With one-shot HSE06 on r2SCAN+rVV10 orbitals and geometries, we obtain for a free-standing HfO₂ slab (parent phase: polar orthorhombic Pca21, orientation: (001), cation layers: 2) (polar axis c, with 2 H2O taken up on each face per 26 Å² cell) (remark: not checked against measurements) an energy of the crystal that it was cut from relative to the bulk monoclinic (P21/c) phase of 71.9 meV per cation.